Calculated properties

cyclo[C(CHCH)CHCHCHCHCH]* + * → cyclo[C(CHC)CHCHCHCHCH]* + H* over Ru(10-15) by rev-vdW-DF2 → stretched C-H bond length in the TS geometry (bond breaking) 1.50 Å, ν_imag of the transition state (magnitude, slab frozen) 709 cm-1, Bader charge on the adsorbate in the transition state (net) -0.95 e, zero-point energy correction to the forward activation energy -0.15 eV
bond scission of adsorbed HCO that gives CO* and H* on molybdenum (110) by rev-vdW-DF2 → stretched C-H bond length in the TS geometry (bond breaking) 1.42 Å, ν_imag of the transition state (magnitude, slab frozen) 581 cm-1, Bader charge on the adsorbate in the transition state (net) -1.01 e, zero-point energy correction to the forward activation energy -0.13 eV
elementary step CH3CNC* + O* → CH2CNC* + OH* on Rh(111) by rev-vdW-DF2 → stretched C-H bond length in the TS geometry (bond breaking) 1.45 Å, H-O bond length in the transition state (forming bond) 1.20 Å, ν_imag of the transition state (magnitude, slab frozen) 1348 cm-1, Bader charge on the adsorbate in the transition state (net) -1.04 e, zero-point energy correction to the forward activation energy -0.15 eV
the reaction CH2CCH* + O* → CH2CC* + OH* on Ir(211) by rev-vdW-DF2 → stretched C-H bond length in the TS geometry (bond breaking) 1.53 Å, H-O bond length in the transition state (forming bond) 1.13 Å, ν_imag of the transition state (magnitude, slab frozen) 828 cm-1, Bader charge on the adsorbate in the transition state (net) -0.97 e, zero-point energy correction to the forward activation energy -0.16 eV